RPBE//r2SCAN+rVV10 predicts that the reaction Hf(CH3COO)3* + F* + CH3COOH(g) → Hf(CH3COO)4* + HF(g) at a top Hf atom (originally bonded to 6 F; already out on the surface, 6.3 Å from its lattice site) on m-HfO₂(1̄11) fluorinated to 18.3 F per nm² (restructured surface, 1.31 nm² supercell) (remark: not checked against measurements; crowded by its periodic images; includes a rearrangement of the surface; the surface has many rebuilt forms, and lower ones may exist; the surface is metastable, as it has a lower form) has a reaction energy of the ligand's uptake of 0.69 eV.

ωB97M-V//r2SCAN+rVV10 predicts that the reaction Al* + DME(g) → Al(DME)* (DME = 1,2-dimethoxyethane) at a top Al atom (originally bonded to 6 F) on α-AlF3(01-12) at its sixfold site (1.92 nm² cell) (remark: not checked against measurements) has a reaction energy of the ligand's uptake of -2.77 eV.

rev-vdW-DF2//r2SCAN+rVV10 predicts that the reaction Sn(tfac)3* + F* + Htfac(g) → Sn(tfac)4* + HF(g) (tfac = trifluoroacetylacetonate) at a top Sn atom (originally bonded to 6 F) on SnF₄(001) (1.65 nm² surface cell) (remark: not checked against measurements; a state is an ion pair, not a neutral adsorbed molecule; a state may be metastable; crowded by its periodic images) has a reaction energy of the ligand's uptake of 0.11 eV.

ωB97M-V//r2SCAN+rVV10 predicts that the reaction Co(CH3CN)* + CH3CN(g) → Co(CH3CN)2* at the added Co atom (originally bonded to 4 Cl) on CoCl₂(101̄4) with one added CoCl₂ unit (1.49 nm² surface cell) (remark: not checked against measurements) has a reaction energy of the ligand's uptake of -0.87 eV.

RPBE//r2SCAN+rVV10 gives the reaction Mn* + Cl* + CH3SH(g) → Mn(SCH3)* + HCl(g) at a top Mn atom (originally bonded to 5 Cl) on MnCl₂(101̄4) (1.58 nm² surface cell) (remark: not checked against measurements) a reaction energy of the ligand's uptake of 0.57 eV.

rev-vdW-DF2//r2SCAN+rVV10 gives the reaction ZrBr3* + F* + HBr(g) → ZrBr4* + HF(g) at the added Zr atom (originally bonded to 6 F) on β-phase ZrF₄(100) with a single added ZrF₄ unit (1.54 nm² surface cell) (remark: not checked against measurements; a state may be metastable) a reaction energy of the ligand's uptake of 0.39 eV.

ωB97M-V//r2SCAN+rVV10 predicts that the reaction Ga(NMe2)2* + F* + HNMe2(g) → Ga(NMe2)3* + HF(g) at a top Ga atom (originally bonded to 3 N and 3 F) on GaN(0001) with three F for every four top Ga atoms (1.40 nm² surface cell) (remark: not checked against measurements; a state may be metastable; includes a rearrangement of the surface; the polar slab has an unscreened field) has a reaction energy of the ligand's uptake of 1.63 eV.

r2SCAN+rVV10 gives the reaction Hf(acac)3* + F* + Hacac(g) → Hf(acac)4* + HF(g) at a top Hf atom (originally bonded to 6 F) on HfOF₂ (amorphous) (1.39 nm² surface cell) (remark: not checked against measurements; a state may be metastable; crowded by its periodic images; one site of one small amorphous model) a reaction energy of the ligand's uptake of 0.68 eV.